Formula; Case; Theory; Remark; Result
orthorhombic YF3; neutral fluorine-site vacancy (on the site with bonds of Y 2.29, Y 2.30, Y 2.50 Å), neutral, unpaired electrons: 1; HSE06; not checked against measurements; formation energy relative to ½ F2(g) 6.73 eV
rhombohedral LaAlO3; neutral oxygen-site vacancy, neutral; CCSD(T) embedded in RPA+; this method missed its lab check; formation energy relative to ½ O2(g) 6.96 eV
KBr; neutral Br vacancy, rock-salt, charge 0, unpaired electrons: 1; r2SCAN; this method missed its lab check; formation energy relative to ½ Br2(g) 4.54 eV
CsI; Schottky pair, CsCl-type; HSE06; not checked against measurements; formation energy for well-separated, fully charged defects 1.00 eV
monoclinic HfO2; neutral oxygen-site vacancy (on the site with bonds of Hf 2.04, Hf 2.05, Hf 2.14 Å), neutral; RPA+ on HSE06's orbitals; this method missed its lab check; formation energy relative to ½ O2(g) 6.94 eV
LiF; Schottky defect; r2SCAN; -; formation energy for well-separated, fully charged defects 2.33 eV
Ga2O3; neutral O vacancy (on the site with bonds of Ga 1.87, Ga 2.01, Ga 2.08, Ga 2.08 Å), β-phase, charge 0; r2SCAN; this method missed its lab check; formation energy relative to ½ O2(g) 5.13 eV
GeO2; neutral O vacancy, α-quartz, charge 0; r2SCAN; this method missed its lab check; formation energy relative to ½ O2(g) 3.33 eV